Calculated properties

Hf4PtS6Se4 (P3m1)
functional: HSE06+D3(BJ)
theoretical smallest direct gap: 1.813 eV
hole mass (harmonic mean over directions): 0.360 m_e